DFT results

According to harmonic transition-state theory on optB88-vdW//rev-vdW-DF2, *RuCl(CO) decomposition to *RuCl + *CO over the Al-terminated (100) facet of RuAl already covered by 5.6 I adatoms per nm² (cell cross-section 1.07 nm^2) (remark: the same calculation in rev-vdW-DF2 missed its lab check on clean surfaces' barriers; the barrier may be too high, as the path starts above the reactants' lowest state; the saddle has no imaginary mode on a rigid slab; the surface itself rearranges) has a log10(k_f/s⁻¹) at 200 °C of -6.2, a log10(k_f/s⁻¹) at 300 °C of -2.9 and a log10(k_f/s⁻¹) at 400 °C of -0.5.
At the harmonic transition-state theory on RPBE//rev-vdW-DF2 level, c-[C(C(C)(CH3))CHCHC(CO)CHCH]* → c-[C(C(C)(CH3))CHCHC(C)CHCH]* + O* on Ru(10-11) shows a log10(k_f/s⁻¹) at 200 °C of 2.8, a log10(k_f/s⁻¹) at 300 °C of 4.6, a log10(k_f/s⁻¹) at 400 °C of 5.9 and a log10 k_b (s⁻¹ per site, unit coverages) at 300 °C of -0.8.
According to harmonic transition-state theory on optB88-vdW//rev-vdW-DF2, the decomposition of surface-bound CH3C(N)CH2O to surface-bound CH3C(N)CHO and hydrogen adatom on Cu(111) (remark: the same calculation in rev-vdW-DF2 missed its lab check on barriers) has a log10(k_f/s⁻¹) at 200 °C of 3.7, a log10(k_f/s⁻¹) at 300 °C of 5.2, a log10(k_f/s⁻¹) at 400 °C of 6.4 and a log10 k_b (s⁻¹ per site, unit coverages) at 300 °C of 6.0.
At the harmonic transition-state theory on r2SCAN+rVV10//rev-vdW-DF2 level, RhCl(PF3)2(ads) → RhCl(PF3)(ads) + PF3(ads) on mixed-terminated (Al/Rh) RhAl(110) (remark: the same calculation in rev-vdW-DF2 missed its lab check on barriers; it probably has a faster way to split; only an estimate, as no saddle converged) shows a log10(k_f/s⁻¹) at 200 °C of 5.8, a log10(k_f/s⁻¹) at 300 °C of 7.2, a log10(k_f/s⁻¹) at 400 °C of 8.1, a log10 k_b (s⁻¹ per site, unit coverages) at 300 °C of -2.1 and a log10 of the reaction probability per incident gas molecule at 300 °C of 0.0.